Calculations on the point defect V_Te⁰ in ordered ZrS1.5Te0.5 (P3m1, #156) (24-atom supercell, referenced to the pure elements) with r²SCAN (remark: doubtful: it includes the strain energy of another functional's geometry) yield a defect formation energy of 2.49 eV.

Calculations on the point defect N_P⁰ in Ga4PN3 (P-43m, #215) (64-atom supercell, referenced to the pure elements) with LDA yield a defect formation energy of -1.98 eV.

Calculations on the point defect V_Al⁰ (site 1 of 3) in ordered Al1.5Ga0.5O3 (Cm, #8) (30-atom supercell, referenced to the pure elements) with r²SCAN yield a defect formation energy of 13.25 eV.

Calculations on a neutral Nb vacancy in TaNb2CN2 (Immm) (30-atom cell, from the pure elements) with GGA-PBE (remark: doubtful: the cells may differ in a second way, such as a distortion that only some of them made, so their differences needn't come from the stated change) yield a defect formation energy of 0.92 eV.

Calculations on the point defect Si_Ge⁰ (site 2 of 5) in Sn2Ge5Si5 (P3m1, #156) (36-atom supercell, referenced to the pure elements) with MACE-MPA-0 (machine-learned potential) yield a defect formation energy of 0.14 eV.

Calculations on the point defect V_As⁰ in In2Al2P3As (P1, #1) (+0.5% biaxial strain in the (001) plane of the ordered structure, 32-atom supercell, referenced to the pure elements) with GGA-PBEsol yield a defect formation energy of 3.31 eV.

Calculations on neutral vanadium on the Ge site in VGe3 (Pm-3n, #223) (32-atom simulation cell, V-rich chemical potentials) with GGA-PBE (remark: doubtful) yield a defect formation energy of -0.41 eV.

Calculations on a neutral Ga interstitial in GaAlP2 (P3m1) (36-atom cell, from the pure elements) with PET-OMat-S+D3(BJ) (machine-learned potential) yield a defect formation energy of 2.13 eV.

With GGA-PBE, we obtain for the point defect In_P⁰ (next to 1 Ga and 3 In) in CuPt-ordered In0.5Ga0.5P (28-atom supercell, referenced to the pure elements) (remark: doubtful: it includes the strain energy of another functional's geometry) a defect formation energy of 3.33 eV.

Calculations on a neutral O interstitial in V2H (I41/amd) (24-atom cell, V-rich) with GGA-PBE (remark: doubtful: it includes the strain energy of another functional's geometry) yield a defect formation energy of -2.44 eV.

Calculations on the point defect V_Ge⁰ (site 1 of 5) in ordered Si0.5Ge0.5 (Cm, #8) (30-atom simulation cell, Ge-rich chemical potentials) with r²SCAN (remark: doubtful: it includes the strain energy of another functional's geometry) yield a defect formation energy of 3.42 eV.

Calculations on the point defect V_N⁰ in TiHf2C2N (I4mm, #107) (30-atom supercell, referenced to the pure elements) with MACE-MPA-0 (machine-learned potential) yield a defect formation energy of 3.64 eV.